Relaxed structures from a DFT study of Y on Hf's site next to interstitial H in HfO2 (Pca21)

They can include metastable forms, forms that only their symmetry keeps from distorting, and reference structures, such as a clean host or a free molecule. Many lattices were held, and may come from another functional. Learned potentials proposed many of the starting structures, and made any amorphous part.

A supercell with the defect (1 H, 47 Hf, 96 O and 1 Y atoms, charge +1, net moment 1 μB), relaxed in HSE06:
145
Lattice="-5.2461 -10.0602 5.0588 -5.2461 5.0301 -10.1176 5.2461 -5.0301 -10.1176" pbc="T T T"
Hf -0.17 -1.181 -17.688
O -1.412 -4.781 -16.426
O -1.372 0.241 -16.449
O -3.194 -2.863 -15.882
O -0.713 -2.128 -15.83
H -2.492 -3.407 -15.486
Hf -2.467 -6.221 -15.171
Hf 0.202 -3.846 -15.169
Hf -2.427 -1.006 -15.171
O -3.822 -5.229 -13.866
O -1.22 -4.831 -13.907
O -3.856 -0.147 -13.902
O -1.224 0.18 -13.906
O -4.54 -7.908 -13.352
O -1.916 -7.2 -13.351
O -2.07 -2.203 -13.397
O 0.655 -2.857 -13.342
O -4.367 -2.723 -13.269
Hf -2.792 -8.897 -12.648
Hf -5.425 -6.231 -12.625
Hf -0.169 -6.216 -12.644
Hf -2.755 -3.959 -12.569
Hf 2.446 -3.866 -12.639
Hf -0.171 -1.156 -12.612
Hf -2.809 1.21 -12.608
O -4.016 -10.255 -11.38
O -1.399 -9.872 -11.388
O -4.033 -5.225 -11.366
O 1.218 -5.231 -11.385
O -1.383 -4.878 -11.361
O 3.835 -4.838 -11.381
O -4.037 -0.172 -11.36
O -1.428 0.178 -11.383
O -5.943 -2.166 -10.854
O -0.726 -2.193 -10.861
O -3.326 -7.9 -10.832
O -5.946 -7.193 -10.811
O -0.702 -7.208 -10.827
O -3.304 -2.903 -10.762
O 1.905 -2.872 -10.836
O -3.33 2.177 -10.811
Hf -2.44 -11.234 -10.113
Hf -5.045 -8.877 -10.114
Hf 0.159 -8.903 -10.126
Hf -2.452 -6.224 -10.089
Hf 2.802 -6.213 -10.11
Hf -5.079 -3.855 -10.096
Hf 0.175 -3.868 -10.113
Hf -2.46 -1.183 -10.099
Hf -5.067 1.197 -10.087
O -1.215 -9.879 -8.859
O 1.403 -5.222 -8.862
O 4.032 -4.87 -8.85
O -1.232 -4.836 -8.861
O -6.47 0.173 -8.862
O -1.217 0.192 -8.856
O -3.845 -10.257 -8.849
O -3.85 -5.224 -8.847
O -6.469 -4.842 -8.84
O -3.843 -0.189 -8.843
O -1.93 -12.249 -8.316
O -4.545 -7.894 -8.304
O 0.716 -7.914 -8.266
O -7.168 -7.196 -8.295
O -1.917 -7.211 -8.317
O 3.338 -7.222 -8.303
O -4.555 -2.857 -8.285
O 0.7 -2.866 -8.305
O -7.169 -2.167 -8.305
O -1.916 -2.155 -8.29
O -4.543 2.162 -8.281
Hf 2.455 -8.965 -7.706
Hf -0.182 -11.257 -7.579
Hf -2.808 -8.899 -7.587
Hf -5.417 -6.198 -7.583
Hf -0.187 -6.194 -7.606
Hf -8.046 -3.862 -7.58
Hf 2.442 -3.863 -7.6
Hf -2.8 -3.847 -7.592
Hf -5.416 -1.177 -7.567
Hf -0.175 -1.167 -7.583
Hf -2.786 1.17 -7.583
O 1.291 -10.307 -6.396
O -1.495 -9.966 -6.366
O -4.077 -10.246 -6.325
O -9.273 -5.226 -6.324
O -4.013 -5.221 -6.328
O 1.255 -5.245 -6.322
O -6.637 -4.834 -6.322
O -1.391 -4.766 -6.338
O -4.024 -0.188 -6.321
O -1.4 0.197 -6.327
O -0.696 -12.24 -5.761
O -3.307 -7.903 -5.772
O -5.951 -7.2 -5.78
O -0.712 -7.074 -5.841
O -8.564 -2.893 -5.751
O -3.333 -2.853 -5.772
O 1.921 -2.874 -5.772
O -5.956 -2.15 -5.767
O -0.695 -2.138 -5.753
O -3.327 2.17 -5.771
Y 0.063 -8.913 -5.08
Hf -2.429 -6.185 -5.085
Hf -5.066 -3.858 -5.062
Hf 0.167 -3.832 -5.066
Hf -2.449 -1.168 -5.053
Hf 0.173 -13.93 -5.045
Hf -2.469 -11.266 -5.037
Hf -5.075 -8.875 -5.046
Hf -7.686 -6.188 -5.05
O -3.863 -10.265 -3.799
O -9.085 -5.235 -3.789
O -3.833 -5.223 -3.802
O -6.458 -4.841 -3.798
O -1.243 -4.807 -3.8
O -3.845 -0.177 -3.798
O -1.22 0.193 -3.797
O -1.285 -9.949 -3.726
O -4.501 -7.881 -3.253
O -1.79 -7.26 -3.296
O -7.152 -7.206 -3.252
O -1.91 -12.278 -3.248
O -4.545 -2.864 -3.249
O 0.689 -2.853 -3.232
O -1.936 -2.149 -3.232
Hf -2.79 -8.916 -2.532
Hf -5.412 -6.205 -2.532
Hf -0.211 -6.084 -2.493
Hf -2.818 -3.842 -2.53
Hf -0.182 -1.162 -2.525
O -4.018 -10.253 -1.271
O -4.029 -5.219 -1.289
O -1.415 -4.831 -1.266
O -1.399 -9.866 -1.239
O -3.325 -7.9 -0.73
O -5.945 -7.202 -0.721
O -3.329 -2.875 -0.697
O -0.704 -2.168 -0.713
Hf -2.449 -11.231 0.012
Hf -5.074 -8.891 0.003
Hf -2.452 -6.237 -0.013
O -3.857 -5.247 1.201
O -3.843 -10.251 1.262
O -4.541 -7.903 1.815
